{"formula": "CaLaRh4In2", "sg": "P-6m2", "case": "(11-20) surface, 11.3 Å film", "xc": "PET-OMAD-S (machine-learned potential)", "specific surface energy [J/m2]": 1.08}
{"formula": "Ga2PtBa (11-20) surface", "sg": "R-3m", "case": "6.4 Å thin film", "xc": "PBEsol", "specific surface energy [J/m2]": 0.92}
{"formula": "Al2Pt3La (110) surface", "sg": "Cmcm", "case": "6.3 Å thin film", "xc": "rev-vdW-DF2", "remark": "doubtful: it includes the strain energy of another functional's geometry", "specific surface energy [J/m2]": 1.71}
{"formula": "Al3Ni5 (100) surface", "sg": "Pbam", "case": "7.4 Å thin film", "xc": "r²SCAN+rVV10", "specific surface energy [J/m2]": 2.66}
{"formula": "CuLi3Cl4 (11-20) surface", "sg": "R3m", "case": "7.6 Å thin film", "xc": "HISS", "remark": "doubtful: it includes the strain energy of another functional's geometry", "specific surface energy [J/m2]": 0.20}
{"formula": "AlGa2In2N5 (100) surface", "sg": "C2", "case": "11.1 Å thin film", "xc": "r2SCAN", "specific surface energy [J/m2]": 2.57}
{"formula": "AlIrTaLi (110) surface", "sg": "F-43m", "case": "19.4 Å thin film", "xc": "HSE06", "remark": "doubtful: it includes the strain energy of another functional's geometry", "specific surface energy [J/m2]": 2.64}
{"formula": "Zn4Cu5Ag (110) surface", "sg": "P4/mmm", "case": "6.2 Å thin film", "xc": "HSE06", "remark": "doubtful: it includes the strain energy of another functional's geometry", "specific surface energy [J/m2]": 1.11}